HSE06 gives the (010) surface of K2GeAs2 (space group Ibam) (ending in K over As, from the bulk band edges) an E<sub>vac</sub> − E<sub>VBM</sub> of 3.24 eV.

r2SCAN with HSE06 band edges predicts that the V<sub>O</sub> defect in TiGe<sub>2</sub>O<sub>6</sub> (space group C2/c) (Wyckoff site 8f, x = 0.13, y = 0.52, z = 0.44) has a N<sub>unpaired</sub> (q = +2) of 0.00, a N<sub>unpaired</sub> (q = 0) of 0.00, a N<sub>unpaired</sub> (q = -1) of 1 and a N<sub>unpaired</sub> (q = -2) of 0.00.

CCSD(T) embedded in RPA+ predicts that zirconium vacancy diffusion in monoclinic zirconium dioxide (q=-4) (remark: not checked against measurements) has a migration energy for a single jump over the second-shortest distance (3.44 Å) of 3.01 eV.

HSE06 gives the F<sub>Se</sub> defect in Ba<sub>3</sub>InSe<sub>4</sub>Br (space group I4/mcm) a (+1/-1) CTL above the VBM of 1.97 eV and a (+1/-1) CTL below the CBM of 1.17 eV.

r2SCAN with HSE06 band edges predicts that the V<sub>Sn</sub> defect in Ba<sub>6</sub>SnNb<sub>4</sub>O<sub>18</sub> (space group R-3m) has a ZPL (e⁻ capture at q = +1) of 3.38 eV and a d<sub>FC</sub> (electron capture, initial charge state +1) of 3.25 eV.

r2SCAN with HSE06 band edges predicts that ZnGaON (space group Pca2<sub>1</sub>) has a p-type Fermi-level pinning energy relative to the valence band maximum of 1.91 eV and an n-type doping limit (E<sub>CBM</sub> − E<sub>F</sub>) of -0.43 eV.

r2SCAN with HSE06 band edges predicts that the F<sub>S</sub> defect in Zn<sub>4</sub>SeS<sub>3</sub> (space group P-43m) (in the growth regime where the defect forms most readily) has a formation energy at the VBM for charge state +1 of -0.62 eV and a formation energy at the VBM for charge state -1 of 3.83 eV.

HSE06 predicts that the La<sub>Pt</sub> defect in double perovskite La<sub>2</sub>ZnPtO<sub>6</sub> (remark: further charges may be stable) has a (0/-1) CTL above the VBM of 0.37 eV and a (0/-1) CTL below the CBM of 2.97 eV.